DFT results

| Crystal | Case | Functional | Remark | Transition level above valence band of amorphous InGaZnO4 (0/-1) [eV] |
|---|---|---|---|---|
| F-decorated O vacancy near the interface of amorphous SiO₂ on amorphous InGaZnO₄ | a-SiO₂ side of interface 2, d = 0.1 Å | HISS | one site in one model; a metastable level in HSE06; the glass itself may hold the carrier; the same calculation in HSE06 missed its lab check | 2.81 |